| Formula | System | Functional | TS N···H distance (bond cleavage) [Å] | Transition-state imaginary-mode wavenumber with immobile slab atoms, sign dropped [cm^-1] | Bader charge on the adsorbate in the transition state (net) [e] | ΔZPE‡ (forward) [eV] |
|---|---|---|---|---|---|---|
| CH2CH(CH2)NH2_ads → CH2CH(CH2)NH_ads + H_ads on aluminum-terminated NiAl(100) | - | rev-vdW-DF2 | 1.57 | 1181 | -2.28 | -0.23 |
| bond-breaking step N2H4* → NH2NH* + hydrogen adatom on ruthenium (0001) with a preadsorbed C2H5 density of 5.9 nm⁻² | periodic surface cell of 1.02 square nanometres | rev-vdW-DF2 | 1.43 | 1219 | -0.16 | -0.25 |